Simulation summary

KMg$_{4}$Mn$_{6}$O$_{15}$ in Im$\bar{3}$m | r2SCAN+U | bare intraband plasma frequency ħω_p 2.42 eV | lowest-energy plasmon 1.35 eV | spectral width of the transmission window above the plasmon 0.00 eV | solar absorptivity of the opaque material 75 % | light transmittance τ$_{v}$ of a 10 nm layer 90 % | average interband ε₂ between 800 and 2500 nm 3.4
ordered Ta$_{0.5}$Nb$_{0.5}$C in R$\bar{3}$m | r²SCAN | bare intraband plasma frequency ħω_p 7.29 eV | unscreened plasma energy (minimum over polarisation directions) 6.83 eV | lowest-energy plasmon 18.35 eV | −Re(ε)/Im(ε) at a wavelength of 633 nm 0.67 | solar absorptivity of the opaque material 34 % | light transmittance τ$_{v}$ of a 10 nm layer 45 %
Ca$_{2}$MgIn$_{3}$ in Fmmm | r²SCAN | bare intraband plasma frequency ħω_p 3.72 eV | unscreened plasma energy (minimum over polarisation directions) 2.99 eV | lowest-energy plasmon 11.31 eV | −Re(ε)/Im(ε) at a wavelength of 633 nm 0.42 | solar absorptivity of the opaque material 36 % | light transmittance τ$_{v}$ of a 10 nm layer 25 %
Li$_{2}$AuSn in F$\bar{4}$3m | r²SCAN | bare intraband plasma frequency ħω_p 6.81 eV | lowest-energy plasmon 2.27 eV | spectral width of the transmission window above the plasmon 0.18 eV | −Re(ε)/Im(ε) at a wavelength of 633 nm 2.8 | solar absorptivity of the opaque material 31 % | light transmittance τ$_{v}$ of a 10 nm layer 83 %
MgInTe$_{2}$ in R$\bar{3}$m | r2SCAN+rVV10 | bare intraband plasma frequency ħω_p 3.95 eV | unscreened plasma energy (minimum over polarisation directions) 3.88 eV | lowest-energy plasmon 1.04 eV | interband transition threshold 1.30 eV | spectral width of the transmission window above the plasmon 0.26 eV | solar absorptivity of the opaque material 60 %
MgAg$_{6}$Ga$_{8}$ in R$\bar{3}$ | r²SCAN | bare intraband plasma frequency ħω_p 5.52 eV | unscreened plasma energy (minimum over polarisation directions) 4.60 eV | lowest-energy plasmon 11.48 eV | −Re(ε)/Im(ε) at a wavelength of 633 nm 0.72 | solar absorptivity of the opaque material 23 % | light transmittance τ$_{v}$ of a 10 nm layer 14 %
Y2Zn2Al in Immm | r²SCAN | bare intraband plasma frequency ħω_p 4.06 eV | unscreened plasma energy (minimum over polarisation directions) 2.87 eV | lowest-energy plasmon 13.22 eV | −Re(ε)/Im(ε) at a wavelength of 633 nm 0.51 | solar absorptivity of the opaque material 39 % | light transmittance τ$_{v}$ of a 10 nm layer 34 %
SrRuIrP$_{2}$ in I$\bar{4}$m2 | r²SCAN | bare intraband plasma frequency ħω_p 3.60 eV | unscreened plasma energy (minimum over polarisation directions) 2.26 eV | lowest-energy plasmon 0.92 eV | spectral width of the transmission window above the plasmon 0.00 eV | solar absorptivity of the opaque material 56 % | light transmittance τ$_{v}$ of a 10 nm layer 34 %
Sc4MoRu5 in P4/mmm | r²SCAN | bare intraband plasma frequency ħω_p 4.92 eV | unscreened plasma energy (minimum over polarisation directions) 2.62 eV | lowest-energy plasmon 10.95 eV | solar absorptivity of the opaque material 41 % | light transmittance τ$_{v}$ of a 10 nm layer 23 % | width of the hyperbolic frequency range 0.00 eV
AcMg$_{2}$Au in Cmcm | r²SCAN | bare intraband plasma frequency ħω_p 3.84 eV | unscreened plasma energy (minimum over polarisation directions) 3.32 eV | lowest-energy plasmon 11.02 eV | −Re(ε)/Im(ε) at a wavelength of 633 nm 0.20 | solar absorptivity of the opaque material 36 % | light transmittance τ$_{v}$ of a 10 nm layer 21 %
HfZrAs in Pnma | r²SCAN | bare intraband plasma frequency ħω_p 2.99 eV | unscreened plasma energy (minimum over polarisation directions) 2.32 eV | lowest-energy plasmon 18.77 eV | solar absorptivity of the opaque material 47 % | light transmittance τ$_{v}$ of a 10 nm layer 26 % | width of the hyperbolic frequency range 0.00 eV
TiMoGaC in P$\bar{6}$m2 | r²SCAN | bare intraband plasma frequency ħω_p 3.48 eV | unscreened plasma energy (minimum over polarisation directions) 2.08 eV | lowest-energy plasmon 18.15 eV | solar absorptivity of the opaque material 46 % | light transmittance τ$_{v}$ of a 10 nm layer 25 % | width of the hyperbolic frequency range 0.00 eV
SrAg$_{2}$ in P6/mmm | r²SCAN | bare intraband plasma frequency ħω_p 5.22 eV | unscreened plasma energy (minimum over polarisation directions) 4.26 eV | lowest-energy plasmon 4.17 eV | spectral width of the transmission window above the plasmon 0.00 eV | −Re(ε)/Im(ε) at a wavelength of 633 nm 0.65 | solar absorptivity of the opaque material 35 %
Sr2MgAg3Zn4 in P-4m2 | r²SCAN | bare intraband plasma frequency ħω_p 5.31 eV | unscreened plasma energy (minimum over polarisation directions) 4.24 eV | lowest-energy plasmon 9.27 eV | −Re(ε)/Im(ε) at a wavelength of 633 nm 1.9 | solar absorptivity of the opaque material 21 % | light transmittance τ$_{v}$ of a 10 nm layer 39 %
VFeNiGa in I$\bar{4}$m2 | r²SCAN | bare intraband plasma frequency ħω_p 3.21 eV | unscreened plasma energy (minimum over polarisation directions) 3.13 eV | lowest-energy plasmon 16.50 eV | solar absorptivity of the opaque material 43 % | light transmittance τ$_{v}$ of a 10 nm layer 15 % | average interband ε₂ between 800 and 2500 nm 31
Th$_{7}$Rh$_{3}$ in P6$_{3}$mc | r²SCAN | bare intraband plasma frequency ħω_p 2.11 eV | unscreened plasma energy (minimum over polarisation directions) 2.05 eV | lowest-energy plasmon 12.72 eV | −Re(ε)/Im(ε) at a wavelength of 633 nm 0.67 | solar absorptivity of the opaque material 29 % | light transmittance τ$_{v}$ of a 10 nm layer 20 %